Sc-substituted polar orthorhombic Hf0.5Zr0.5O2 with Sc on 12.5% of cation sites and 3.12% of the O sites vacant to compensate it, (001) film at -2% biaxial strain, one quasi-random Hf14Zr14Sc4O62 cell, uniform polarization reversal with oxygen crossing the cation planes, through Pbcm by HSE06 on r2SCAN+rVV10 geometries (remark: the polar phase is strongly distorted) → calculated band gap Eg (at the transition state) 4.70 eV